formula, symmetry, system, theory, remark, result
one Fe adatom on free-standing monolayer 1H-MoS2 with one Mo replaced by Re, -, "adatom binding site, substrate supercell of 81 atoms", r²SCAN+rVV10, -, highest filled level relative to the vacuum (on the atom's side) -4.84 eV; lowest empty level relative to the vacuum (on the atom's side) -4.22 eV
gas-phase dissociative electron attachment e⁻ + SnMe2(OMe)2 → SnMe(OMe)2⁻ + CH3, -, -, r²SCAN-D4//ωB97X-D3(BJ), not checked against measurements, thermochemical threshold energy at 0 K 0.24 eV
"clean 2×1 reconstruction of Si(001), using a four-dimer slab cell", -, "reaction Si2H6(g) → SiH3* + SiH3* (dissociative adsorption; the two halves go to facing atoms of two dimer rows) at whichever two nearby dimer atoms give the lowest path (bare Si and bare Si), 1.18 nm² slab cell", r²SCAN+rVV10, -, "Si-Si distance at the transition state (a bond that the reaction forms, shorter of two) 2.85 Å; Si-Si distance at the transition state (a bond that the reaction forms, longer of two) 3.31 Å; Si-Si distance at the transition state (a bond that the reaction breaks) 2.44 Å; lower bound on the transition state's imaginary frequency 82 cm-1"
"In-doped Ge (Fd-3m, 6.8×10²⁰ cm⁻³, 1.56 at.% substitutional In)", -, "periodic charge-neutral doping, pristine r2SCAN lattice constants, SOC not included, using the L-valley conduction band edge", HSE06 on r²SCAN geometries, this method missed its lab check, rise of the absorption edge (undoped host with as many holes in rigid bands) 0.598 eV; optical effective mass (undoped host with as many holes in rigid bands) 0.291 m_e; unscreened plasma energy (undoped host with as many holes in rigid bands) 1.80 eV
ZnInGaO4 (indium gallium zinc oxide), R3m, "P replacing In, ordered host, 1×10²⁰ defects per cm³ in charge state +2, at 300 K, within the RTA, excluding free-carrier scattering", HSE06 (partly with r²SCAN force constants) + T-matrix and Boltzmann transport, "the same calculation in r2SCAN missed its lab check on dopants that give free carriers; the defect's scattering is probably a little low; the real, disordered material conducts heat much less well", phonon frequency (below which 50% of the heat is carried) 1.4 THz; phonon mean free path (below which 50% of the heat is carried) 230 nm
a-Si3N4 with 4.3 NH2/nm² and 4.3 NH/nm², -, "C atom (in CO2; bonded to 2 O, and to N of the surface) of reacted CO2 (turned into CH2NO2 (with NH2 from the slab, on Si)), coverage 0.86 × 10¹⁴ cm⁻²", r²SCAN on r²SCAN+rVV10 geometries, "one small patch, and a learned potential made the glass; the surface is metastable, as it has a lower form; other products may be lower; less sure, as electrons probably drifted into a level that the hole pulls down", "Bader charge of C (with the core hole, counting its charge) 0.80 e; adsorbate's gain of Bader electrons with the core hole (which overstates the charge transfer) 0.98"
SiC (silicon carbide), P6_3mc, "4H, (11-22)[-1-123] shear, all other stress components relaxed", r2SCAN, -, "lowest phonon frequency (over a small supercell's wavevectors without the translations, negative if imaginary, at 28% shear strain) 3.58 THz"
amorphous SiO2 with 4.1 OH per nm², -, "loss peak (mostly the O-H stretch of weakly hydrogen-bonded OH bonded to Si; the higher in wavenumber of 2 such) in the infrared difference spectrum (after less before, reacting groups only, field normal to the surface, 20 cm-1 line width) of the step O-H* + O-HfCl3* → (O)2HfCl2* + HCl (earlier: HfCl4 binds at O-H and loses Cl as HCl), 1.5 nm² cell", r²SCAN+rVV10, "not checked against measurements; one small patch, and a learned potential made the glass; the product may have lower forms", "infrared intensity lost (per cell, as that of one line of the same height) 100 km/mol"
amorphous In-Ga-Zn oxide (In:Ga:Zn = 2:1:1), -, "In atom (neighbours O at 2.04, 2.09, 2.14 and 2.17 Å; nearest metal Zn at 3.25 Å; 2.22 Å from the defect) at an O vacancy (charge +2; the missing O was bonded to 2 In and 1 Ga; nearest metals In at 2.2 Å, Ga at 2.7 Å, Zn at 2.7 Å, In at 2.7 Å and Zn at 3.0 Å)", LAK on r²SCAN geometries, "such values missed their lab check, which had only other elements; a learned potential made the glass", quadrupole coupling C_Q of ¹¹⁵In 235 MHz; field-gradient asymmetry η 0.70
AlHf, Cmcm, "vacancy-mediated Hf self-diffusion jump, d = 3.25 Å, Δ(x, y, z) = (1, 0, 0) in fractional coordinates", r²SCAN + a wind-force scattering model, this method missed its lab check; its sign is often wrong in transition metals, "electron-wind coefficient K, the wind's effective charge times the resistivity (negative if pushed along the electron flow) (current along the jump) 69 μΩ cm"
"fcc Cu bicrystal boundary of asymmetric tilt type, 33.3° about [111], plane pair (-1 7 -6)/(-2 3 -1)", -, -, LAK + Landauer transport, the same calculation in r2SCAN missed its lab check, specific resistance 0.265 fΩ m²; mean electron reflection probability (incident from the (-1 7 -6) grain) 24.1 %; mean electron reflection probability (incident from the (-2 3 -1) grain) 22.8 %; Landauer conductance per area 0.8844 ×10¹⁵ S/m²
HfF4 (100) surface, -, "reaction Hf* + F* + SiCl4(g) → HfCl* + SiFCl3(g) at a top Hf atom (originally bonded to 6 F), lateral cell area of 1.52 nm²", HSE06-D3(BJ)//r²SCAN+rVV10, not checked against measurements, reaction energy of the ligand's uptake -0.29 eV
bare Cu2O(111), -, "ordered monolayer of the phosphonic acid C6H7O3P (R-PO(OH)2 → RPO3H* + H*, R = phenyl, H* on a surface anion)", BEEF-vdW on rev-vdW-DF2 geometries, "not checked against measurements; a non-stoichiometric surface may be more stable; a small difference, which magnifies errors; at one density or more, not every molecule is bonded to the surface; at one density or more, protons moved, so the layer isn't quite the equation's product; at one density or more, includes a rearrangement of the surface", "reaction energy per added molecule (on going from 3.23 to 4.84 per nm², negative if favourable) -0.4 eV"
interstitial H near the interface of amorphous Al2O3 on β-Ga2O3(-201), -, "depth of 1.2 Å in amorphous Al2O3 from interface 2, 1 O neighbor(s) in charge state +1, 1 Ga neighbor(s) in charge state -1", HSE06, one site in one model; shallow levels aren't counted, stable charge with the Fermi level at the VBM of β-Ga2O3 1 e; stable charge with the Fermi level at the CBM of β-Ga2O3 -1 e
the gas-phase reaction GeMe3(GeH3) → GeMe3 + GeH3, -, -, a collision-limit estimate on r²SCAN-D4//PBE0-D3(BJ), not checked against measurements, log10 of an upper bound on the high-pressure rate constant in s⁻¹ (200 °C) -12.5; log10 of an upper bound on the high-pressure rate constant in s⁻¹ (300 °C) -7.1; log10 of an upper bound on the high-pressure rate constant in s⁻¹ (400 °C) -3.3
single substitutional Cl impurity in the surface plane of Mo(111), -, Cl does not stay on-site when relaxed, BEEF-vdW on rescaled rev-vdW-DF2 geometries, "the same calculation in rev-vdW-DF2 missed its lab check on pure metals; run without spin, though it may be magnetic; metastable, as the impurity lies lower away from the site", "substitution energy (Cl taken from gaseous HCl minus ½ H2, Mo returned to solid Mo) -1.09 eV; segregation energy (from the like site 5.2 Å deep, negative if this site is favored) -5.39 eV"
a free-standing (101) film of 4 cation layers cut from anatase (I41/amd) TiO2, -, "at -2% biaxial strain, bare", r²SCAN+rVV10, this method missed its lab check, "change from the bulk in the spacing between cation layers 1 and 2 (counted from the surface, mean of both faces) -0.2 %; change from the bulk in the spacing between cation layers 2 and 3 (counted from the surface, mean of both faces) -0.9 %"
Ru(cod)(CO)2 adsorbed on Ru(0001), -, "cod: 1,5-cyclooctadiene", r²SCAN+rVV10//rev-vdW-DF2, the same calculation in rev-vdW-DF2 missed its lab check, "formation energy (against Ru(s), CH4(g), H2O(g) and H2(g)) 9.61 eV"
reaction Co(iPr-dad)2(g) + SiCl4(g) → CoSi(s) + 4 CH3CHCH2(g) + 4 HCN(g) + 4 HCl(g), -, "iPr-dad: 1,4-diisopropyl-1,4-diazabutadiene", RPBE//rev-vdW-DF2, "this method missed its lab check, putting depositions too far uphill", electronic reaction energy 6.98 eV; reaction free energy with each gas at 1 bar (200 °C) -1.94 eV; reaction free energy with each gas at 1 bar (300 °C) -3.57 eV; reaction free energy with each gas at 1 bar (400 °C) -5.20 eV
"Ge(111), with one H on each top Ge atom", -, "etch step (*Ge)3GeH + HCl(g) → (*Ge)2GeHCl + *GeH (HCl breaking the Ge-Ge back bond), 1.25 nm² cell", HSE06-D3(BJ)//r²SCAN+rVV10, not checked against measurements, adsorption energy before reaction (negative if bound) -0.18 eV; reaction energy (from the separated reactants to the product) 0.37 eV
the reaction BHCl2* → BCl2* + H* on Ni(111), -, -, harmonic transition-state theory on r²SCAN+rVV10//rev-vdW-DF2, the same calculation in rev-vdW-DF2 missed its lab check on barriers, "log10 of the forward rate constant in s⁻¹ (200 °C) 11.2; log10 of the forward rate constant in s⁻¹ (300 °C) 11.7; log10 of the forward rate constant in s⁻¹ (400 °C) 12.0; log10 of the backward rate constant in s⁻¹ (300 °C, per site at unit coverages) 10.8; log10 of the reaction probability per collision from the gas (300 °C) 0.0"
Ni2LiSi, Fm-3m, "single-crystalline, (111) top surface, in-plane current with I ⟂ [10-1], specularity parameter p = 0 at all surfaces", r²SCAN + a Boltzmann size-effect model, not checked against measurements; its bulk resistivity comes from a calculation that missed its lab check, thin-film resistivity at 295 K (5 nm thick) 13.2 μΩ cm; thin-film resistivity at 295 K (10 nm thick) 9.89 μΩ cm; thin-film resistivity at 295 K (20 nm thick) 8.08 μΩ cm
reaction CuCl* + H* → Cu* + HCl* on Al-terminated θ-CuAl2(001), -, -, harmonic transition-state theory on RPBE//rev-vdW-DF2, a lower minimum lies just before the saddle, "log10 of the forward rate constant in s⁻¹ (200 °C, per site at unit coverages) -1.5; log10 of the forward rate constant in s⁻¹ (300 °C, per site at unit coverages) 1.1; log10 of the forward rate constant in s⁻¹ (400 °C, per site at unit coverages) 3.0"
reaction SiH3OC(CH3)(CHC(CH3)(O))* → SiH2OC(CH3)(CHC(CH3)(O))* + H* on Sc/Si-terminated ScSi(010) (axes c < a < b), -, -, harmonic transition-state theory on r²SCAN+rVV10//rev-vdW-DF2, the same calculation in rev-vdW-DF2 missed its lab check on barriers; it probably has a faster way to split, log10 of the reaction probability per collision from the gas (300 °C) 0.0